{"compound": "tetragonal Pd3CuSc4", "space_group": "P4/mmm", "method": "WC", "remark": "doubtful", "average DOS within approximately ±0.2 eV of the Fermi level [states/eV per atom]": 0.622}
{"compound": "VTaCSe2", "space_group": "P3m1", "system": "+1.5% biaxial strain in the (11-20) plane", "method": "LDA", "average DOS within approximately ±0.2 eV of the Fermi level [states/eV per atom]": 0.212, "strain energy [meV per atom]": 3.711, "average of the two in-plane principal stresses (tension taken as positive) [GPa]": 2.518}
{"compound": "orthorhombic Al4N3Sb", "space_group": "Pmm2", "system": "same cell size and shape as Al4N3As", "method": "LDA", "average DOS within approximately ±0.2 eV of the Fermi level [states/eV per atom]": 0.118}
{"compound": "3R-TaSe2", "system": "at a pressure of 6 GPa", "method": "rev-vdW-DF2", "average DOS within approximately ±0.2 eV of the Fermi level [states/eV per atom]": 0.776, "Fermi velocity averaged over the Fermi surface [10⁵ m/s]": 2.925}
{"compound": "orthorhombic WNb3C2N2", "space_group": "Pmm2", "method": "mBEEF", "average DOS within approximately ±0.2 eV of the Fermi level [states/eV per atom]": 0.429}
{"compound": "orthorhombic V3C", "space_group": "Cmcm", "method": "GGA-PBEsol", "average DOS within approximately ±0.2 eV of the Fermi level [states/eV per atom]": 0.529, "GH [GPa]": 143.5, "aggregate Young's modulus Y (VRH) [GPa]": 364.5, "VRH Poisson's ratio": 0.270, "polycrystalline longitudinal sound velocity [km s⁻¹]": 8.365, "S-wave velocity of the polycrystalline material [km s⁻¹]": 4.695}
{"compound": "cubic IrGe", "space_group": "P213", "method": "rSCAN", "average DOS within approximately ±0.2 eV of the Fermi level [states/eV per atom]": 0.170}
{"compound": "tetragonal WTaGeSi3", "space_group": "P4mm", "method": "BEEF-vdW", "average DOS within approximately ±0.2 eV of the Fermi level [states/eV per atom]": 0.232}
{"compound": "hexagonal GaNbZrC", "space_group": "P63mc", "method": "r2SCAN+SOC", "average DOS within approximately ±0.2 eV of the Fermi level [states/eV per atom]": 0.289}
{"compound": "tetragonal WAs", "space_group": "P4/nmm", "method": "sX-LDA", "average DOS within approximately ±0.2 eV of the Fermi level [states/eV per atom]": 0.398, "Fermi velocity averaged over the Fermi surface [10⁵ m/s]": 7.595}
{"compound": "tetragonal ordered Zr2Ge0.5Si0.5", "space_group": "I422", "method": "GGA-PBEsol", "average DOS within approximately ±0.2 eV of the Fermi level [states/eV per atom]": 0.509}
{"compound": "trigonal WNbGeC3", "space_group": "P3m1", "method": "r2SCAN+rVV10", "average DOS within approximately ±0.2 eV of the Fermi level [states/eV per atom]": 0.393}
{"compound": "CoPt2Ni", "space_group": "P2/m", "system": "+1.2% biaxial strain in the (001) plane", "method": "HSE12", "average DOS within approximately ±0.2 eV of the Fermi level [states/eV per atom]": 0.302, "spin polarization near the Fermi level [%]": -13.14, "maximum atom-resolved spin moment [μB]": 2.313, "strain energy [meV per atom]": 5.306, "average of the two in-plane principal stresses (tension taken as positive) [GPa]": 4.916}
{"compound": "orthorhombic Ga4NAs3", "space_group": "Pmm2", "system": "same cell size and shape as Ga4NP3", "method": "r²SCAN", "average DOS within approximately ±0.2 eV of the Fermi level [states/eV per atom]": 0.021}
{"compound": "tetragonal Au4Lu", "space_group": "I4/mmm", "system": "same cell size and shape as LaAu4", "method": "optB86b-vdW", "average DOS within approximately ±0.2 eV of the Fermi level [states/eV per atom]": 0.416}
{"compound": "rhombohedral Ga2In2As3Sb", "space_group": "R3m", "method": "r²SCAN", "average DOS within approximately ±0.2 eV of the Fermi level [states/eV per atom]": 0.026}
{"compound": "TaV2C", "space_group": "P63/mmc", "method": "optB88-vdW", "average DOS within approximately ±0.2 eV of the Fermi level [states/eV per atom]": 1.045}
{"compound": "Sc2SiSe", "space_group": "P4/mmm", "method": "MS2", "average DOS within approximately ±0.2 eV of the Fermi level [states/eV per atom]": 0.223, "Fermi velocity averaged over the Fermi surface [10⁵ m/s]": 4.846}
{"compound": "orthorhombic AgTiB", "space_group": "Cmcm", "method": "GGA-PBEsol", "average DOS within approximately ±0.2 eV of the Fermi level [states/eV per atom]": 0.400, "GH [GPa]": 112.6, "aggregate Young's modulus Y (VRH) [GPa]": 277.3, "VRH Poisson's ratio": 0.231, "polycrystalline longitudinal sound velocity [km s⁻¹]": 6.555, "S-wave velocity of the polycrystalline material [km s⁻¹]": 3.877}
{"compound": "trigonal CdSnS2", "space_group": "P-3m1", "system": "same cell size and shape as SnHgS2", "method": "r²SCAN", "average DOS within approximately ±0.2 eV of the Fermi level [states/eV per atom]": 0.208, "Fermi velocity averaged over the Fermi surface [10⁵ m/s]": 4.099}
{"compound": "Ni3SbSn2", "space_group": "P6/mmm", "method": "HISS", "average DOS within approximately ±0.2 eV of the Fermi level [states/eV per atom]": 0.430}
{"compound": "rhombohedral Ti2GeN", "space_group": "R-3m", "method": "LAK", "average DOS within approximately ±0.2 eV of the Fermi level [states/eV per atom]": 0.634, "Fermi velocity averaged over the Fermi surface [10⁵ m/s]": 4.118}
{"compound": "orthorhombic Mo5Al", "space_group": "Cmmm", "method": "LDA", "average DOS within approximately ±0.2 eV of the Fermi level [states/eV per atom]": 0.659}
{"compound": "hexagonal GaNiTi", "space_group": "P-62m", "system": "(10-10) plane strained biaxially by -0.5%", "method": "LDA", "average DOS within approximately ±0.2 eV of the Fermi level [states/eV per atom]": 0.670}